At the r²SCAN level, intermetallic FeRh5Ir2 (I4/mmm, tetragonal) shows a calculated E_gap of 0.00 eV. According to r²SCAN, Hf3NiSi3 (hafnium nickel silicide) (C2/m, monoclinic) has an unscreened intraband plasma energy of 2.62 eV, a smallest principal value of unscreened ħω_p of 2.46 eV, a ħω of the lowest plasmon of 19.21 eV, a solar absorptivity of the opaque material of 47 %, a visible transmittance T_vis at a film thickness of 10 nm of 25 % and a hyperbolic spectral bandwidth Δ(ħω) of 0.00 eV. At the r²SCAN level, intermetallic YRhPtIn (F-43m, cubic) shows a number of 5s electrons per indium atom in filled states of 1.1, an occupied In 5s band center relative to the Fermi level of -6.45 eV, a number of 5p electrons per indium atom in filled states of 2.1 and an occupied In 5p band center relative to the Fermi level of -3.36 eV. At the r2SCAN+rVV10 level, intermetallic BaBi5 (Immm, orthorhombic) shows an unscreened plasma frequency of 5.34 eV, a r.m.s. Fermi speed of 8.25 ×10⁵ m/s, a ρ·λ of 15.6 ×10⁻¹⁶ Ω m², an ω_p,min of 4.31 eV, a plasma frequency along the direction where it is highest of 6.53 eV and a product of bulk resistivity and mean free path (ρ_0λ) along the optimal axis of 11.3 ×10⁻¹⁶ Ω m². According to r2SCAN+rVV10, C5H10Br2O2 (P21/c, monoclinic) has a m_e* of 2.90 m_e. According to r²SCAN, cubic U3Si has a real part of the dielectric constant at a wavelength of 633 nm of -13 and an imaginary part of the dielectric constant at a wavelength of 633 nm of 33. According to r2SCAN+U, Na2Cr(AsO4)(CO3) (P21/m) has a calculated minimum direct energy gap of 3.53 eV. According to r2SCAN+U, PbNpOsO6 (P-31c) has a number of 5f electrons per neptunium atom in filled states of 3.6, a Np 5f-band center vs. VBM (occupied states) of -1.77 eV, a number of 5d electrons per osmium atom in filled states of 5.2, an Os 5d-band center vs. VBM (occupied states) of -4.41 eV, a number of 2p electrons per oxygen atom in filled states of 4.7 and an O 2p-band center vs. VBM (occupied states) of -3.73 eV. According to r2SCAN+U+rVV10, Mn2PtBr8 (C2/m) has a Weiss temperature θ_W of -16 K. According to r²SCAN, Ba2Pd5Si4 (barium palladium silicide) (Fmmm, orthorhombic) has a bulk resistivity times mean free path along the axis where the product is largest of 20.3 ×10⁻¹⁶ Ω m². At the r2SCAN+SOC level, CsMnTe2 (C2/m) shows a MAE/V of 0.71 MJ/m³ and a MAE of 0.61 meV per magnetic atom. According to r²SCAN, intermetallic Ca2Cu3Zn2 (C2/m, monoclinic) has a V/N of 18.7 A^3/atom.